Computed values

DFT-r2SCAN run on RhIrTe4 [Pmn21] finished: O2 uptake by weight in the first reaction step = 11.9 %